Computed values

Q: What does DFT-LDA give for polar orthorhombic (space group No. 29) Hf0.5Zr0.5O2 co-substituted with Gd (6.25% of cation sites) and Ce (3.12% of cation sites) plus compensating O-site vacancies (1.56% of O sites) (0 GPa, Zr15Hf14Gd2CeO63 quasirandom supercell, single configuration, single domain, 1-axis on the long axis, 3-axis on the polarization vector as defined from cubic fluorite) (remark: not checked against measurements)?
A: The e33 is -1.50 C/m², the e31 is -0.70 C/m², the e32 is -1.50 C/m², the e15 is -0.03 C/m² and the e24 is 0.75 C/m².

Q: What does r²SCAN+rVV10 give for polar Pca2₁ orthorhombic Hf0.5Zr0.5O2 ((011) thin film under +2% epitaxial strain, equal biaxial, one Hf16Zr16O64 SQS supercell, single-domain, Cartesian 1 along the longest lattice vector of the polar cell, 3 along +P with fluorite as the zero of polarization) (remark: not checked against measurements)?
A: The e33 is -1.75 C/m², the e31 is -2.86 C/m², the e32 is -2.06 C/m², the e15 is -0.53 C/m² and the e24 is 0.60 C/m².